NpBr2Cl3 (Imm2, orthorhombic) / r2SCAN+rVV10 / Np 6d orbital occupancy per atom: 2.4 / Np 5f orbital occupancy per atom: 3.8 / VBM-referenced center of mass of the occupied Np 5f partial DOS: -0.98 eV / Br 4p orbital occupancy per atom: 5.1 / VBM-referenced center of mass of the occupied Br 4p partial DOS: -1.24 eV / Cl 3p orbital occupancy per atom: 5.2
Pd9InAl2 (P4/mmm, tetragonal) / DFT-r2SCAN / Al 3p orbital occupancy per atom: 1.9 / centre of gravity of the occupied Al 3p states with respect to the Fermi energy: -3.90 eV
K2Ag2SiS4 (Fddd, orthorhombic) / DFT-r2SCAN / K 3p orbital occupancy per atom: 6.0 / VBM-referenced center of mass of the occupied K 3p partial DOS: -13.39 eV / Ag 4d orbital occupancy per atom: 9.8 / VBM-referenced center of mass of the occupied Ag 4d partial DOS: -3.22 eV / Si 3p orbital occupancy per atom: 2.2 / S 3p orbital occupancy per atom: 4.9
C24H32Br2N4O6 (P-1, triclinic) / r2SCAN+rVV10 / C 2p orbital occupancy per atom: 2.7 / VBM-referenced center of mass of the occupied C 2p partial DOS: -4.95 eV / H 1s orbital occupancy per atom: 0.7 / VBM-referenced center of mass of the occupied H 1s partial DOS: -5.29 eV / O 2p orbital occupancy per atom: 4.6 / VBM-referenced center of mass of the occupied O 2p partial DOS: -3.70 eV
Sr4IrGa3 (Pmm2, orthorhombic) / DFT-r2SCAN / Ir 5d orbital occupancy per atom: 8.5 / centre of gravity of the occupied Ir 5d states with respect to the Fermi energy: -2.04 eV / Ga 4s orbital occupancy per atom: 1.4 / centre of gravity of the occupied Ga 4s states with respect to the Fermi energy: -6.11 eV / Ga 4p orbital occupancy per atom: 2.8 / centre of gravity of the occupied Ga 4p states with respect to the Fermi energy: -1.71 eV
La2Fe25P12 (Pbam, orthorhombic) / DFT-r2SCAN / P 3p orbital occupancy per atom: 3.8 / centre of gravity of the occupied P 3p states with respect to the Fermi energy: -5.30 eV
ZrTi2H4 (Fd-3m, cubic) / DFT-r2SCAN / Zr 4d orbital occupancy per atom: 3.1 / centre of gravity of the occupied Zr 4d states with respect to the Fermi energy: -1.54 eV / Ti 3d orbital occupancy per atom: 3.0 / centre of gravity of the occupied Ti 3d states with respect to the Fermi energy: -1.80 eV / H 1s orbital occupancy per atom: 1.2 / centre of gravity of the occupied H 1s states with respect to the Fermi energy: -5.92 eV
Sr6Al2Bi (Immm, orthorhombic) / DFT-r2SCAN / Al 3p orbital occupancy per atom: 3.2 / centre of gravity of the occupied Al 3p states with respect to the Fermi energy: -1.06 eV / Bi 6s orbital occupancy per atom: 1.9 / centre of gravity of the occupied Bi 6s states with respect to the Fermi energy: -10.62 eV / Bi 6p orbital occupancy per atom: 4.8 / centre of gravity of the occupied Bi 6p states with respect to the Fermi energy: -2.10 eV
CuGeSbO5 (C2/c, monoclinic) / DFT-r2SCAN / Sb 5s orbital occupancy per atom: 0.7 / VBM-referenced center of mass of the occupied Sb 5s partial DOS: -11.16 eV / Sb 5p orbital occupancy per atom: 1.1 / VBM-referenced center of mass of the occupied Sb 5p partial DOS: -7.85 eV / O 2p orbital occupancy per atom: 5.0 / VBM-referenced center of mass of the occupied O 2p partial DOS: -5.53 eV
Y5Ge3S (P63/mcm, hexagonal) / DFT-r2SCAN / Y 4d orbital occupancy per atom: 2.0 / centre of gravity of the occupied Y 4d states with respect to the Fermi energy: -2.66 eV / Ge 4s orbital occupancy per atom: 1.4 / centre of gravity of the occupied Ge 4s states with respect to the Fermi energy: -8.42 eV / Ge 4p orbital occupancy per atom: 3.2 / centre of gravity of the occupied Ge 4p states with respect to the Fermi energy: -2.15 eV
Li4MgSeO6 (C2) / DFT-r2SCAN / Se 4p orbital occupancy per atom: 1.4 / VBM-referenced center of mass of the occupied Se 4p partial DOS: -5.81 eV / O 2p orbital occupancy per atom: 5.2 / VBM-referenced center of mass of the occupied O 2p partial DOS: -2.08 eV
MnOSe (Pnma) / r2SCAN+rVV10 / Mn 3d orbital occupancy per atom: 5.1 / VBM-referenced center of mass of the occupied Mn 3d partial DOS: -3.84 eV / O 2p orbital occupancy per atom: 4.9 / VBM-referenced center of mass of the occupied O 2p partial DOS: -4.51 eV / Se 4p orbital occupancy per atom: 4.3 / VBM-referenced center of mass of the occupied Se 4p partial DOS: -3.13 eV
LiCoInF6 (P42nm, tetragonal) / r2SCAN+U / Co 3d orbital occupancy per atom: 7.1 / VBM-referenced center of mass of the occupied Co 3d partial DOS: -2.01 eV / In 5s orbital occupancy per atom: 0.4 / VBM-referenced center of mass of the occupied In 5s partial DOS: -6.34 eV / In 5p orbital occupancy per atom: 0.5 / VBM-referenced center of mass of the occupied In 5p partial DOS: -4.77 eV
La7Pt4Au (Cm, monoclinic) / DFT-r2SCAN / La 5d orbital occupancy per atom: 2.1 / centre of gravity of the occupied La 5d states with respect to the Fermi energy: -2.29 eV / La 4f orbital occupancy per atom: 0.2 / centre of gravity of the occupied La 4f states with respect to the Fermi energy: -2.46 eV / Pt 5d orbital occupancy per atom: 8.9 / centre of gravity of the occupied Pt 5d states with respect to the Fermi energy: -3.69 eV
La6MgIn5 (Cmmm, orthorhombic) / DFT-r2SCAN / La 5d orbital occupancy per atom: 2.2 / centre of gravity of the occupied La 5d states with respect to the Fermi energy: -1.58 eV / La 4f orbital occupancy per atom: 0.1 / centre of gravity of the occupied La 4f states with respect to the Fermi energy: -0.88 eV / In 5s orbital occupancy per atom: 1.2 / centre of gravity of the occupied In 5s states with respect to the Fermi energy: -5.30 eV
L12 TmAl3 / DFT-r2SCAN / Tm 5d orbital occupancy per atom: 2.8 / centre of gravity of the occupied Tm 5d states with respect to the Fermi energy: -2.61 eV / Al 3p orbital occupancy per atom: 2.0 / centre of gravity of the occupied Al 3p states with respect to the Fermi energy: -3.41 eV
NaTl2GaI4 (P2/m, monoclinic) / r2SCAN+rVV10 / I 5p orbital occupancy per atom: 5.3 / VBM-referenced center of mass of the occupied I 5p partial DOS: -2.33 eV
Mg2Rh2Zn3 (C2/m) / DFT-r2SCAN / Rh 4d orbital occupancy per atom: 8.9 / centre of gravity of the occupied Rh 4d states with respect to the Fermi energy: -2.34 eV / Zn 3d orbital occupancy per atom: 10 / centre of gravity of the occupied Zn 3d states with respect to the Fermi energy: -7.48 eV
Ti8WSn2 (Immm, orthorhombic) / DFT-r2SCAN / Sn 5p orbital occupancy per atom: 3.4 / centre of gravity of the occupied Sn 5p states with respect to the Fermi energy: -3.07 eV
Mg(CH2N5)2·4H2O (P-1, triclinic) / r2SCAN+rVV10 / H 1s orbital occupancy per atom: 0.4 / VBM-referenced center of mass of the occupied H 1s partial DOS: -7.26 eV
Sr2Mg3Bi4 (Cmce, orthorhombic) / r2SCAN+rVV10 / Bi 6s orbital occupancy per atom: 1.9 / centre of gravity of the occupied Bi 6s states with respect to the Fermi energy: -10.56 eV / Bi 6p orbital occupancy per atom: 4.5 / centre of gravity of the occupied Bi 6p states with respect to the Fermi energy: -2.06 eV
Y4Mg3Ru (P4/mmm, tetragonal) / DFT-r2SCAN / Y 4d orbital occupancy per atom: 2.3 / centre of gravity of the occupied Y 4d states with respect to the Fermi energy: -1.36 eV / Ru 4d orbital occupancy per atom: 7.5 / centre of gravity of the occupied Ru 4d states with respect to the Fermi energy: -1.81 eV
Cs3NpF7 (Cm) / r2SCAN+U / Cs 5p orbital occupancy per atom: 6.0 / VBM-referenced center of mass of the occupied Cs 5p partial DOS: -6.78 eV / Np 6d orbital occupancy per atom: 1.2 / VBM-referenced center of mass of the occupied Np 6d partial DOS: -4.02 eV / Np 5f orbital occupancy per atom: 3.6 / VBM-referenced center of mass of the occupied Np 5f partial DOS: -0.71 eV
C12H14CuN4O4 (P21, monoclinic) / r2SCAN+rVV10 / N 2p orbital occupancy per atom: 3.4 / VBM-referenced center of mass of the occupied N 2p partial DOS: -5.57 eV / H 1s orbital occupancy per atom: 0.7 / VBM-referenced center of mass of the occupied H 1s partial DOS: -6.09 eV